* MgLa$_{4}$Cu [P4/mmm]: PBEsol formation energy -0.04 eV/atom
* CdTiTeO$_{6}$ [P312]: HSE06 formation energy -1.78 eV/atom
* TaNbCu3Ti3 [P4mm]: PET-OMAD-S (machine-learned potential) formation energy 0.05 eV/atom
* Ti7InN2 [Fm-3m]: r2SCAN formation energy -0.92 eV/atom
* B$_{5}$P$_{3}$AsSb [R3m]: AM05 (remark: doubtful: it includes the strain energy of another functional's geometry) formation energy -0.08 eV/atom
* Sr2PbS4 [P21/m]: HSE06 formation energy -1.29 eV/atom
* ZnHfN$_{2}$ [R$\bar{3}$m]: LAK (remark: doubtful: it includes the strain energy of another functional's geometry) formation energy -1.14 eV/atom
* ZrRhPdPt [Pmmm]: r²SCAN+SOC formation energy -0.91 eV/atom
* PdNiCuIn [I-4m2]: HSE06 formation energy -0.32 eV/atom
* Mg$_{2}$CdHg$_{4}$S$_{7}$ [R3m]: r²SCAN+SOC (remark: doubtful: it includes the strain energy of another functional's geometry) formation energy -0.73 eV/atom
* HfZrGe [P4/nmm]: PBEsol formation energy -0.68 eV/atom
* Sr$_{2}$H$_{2}$O$_{2}$ClBr [P3m1]: RPA@r²SCAN formation energy -2.30 eV/atom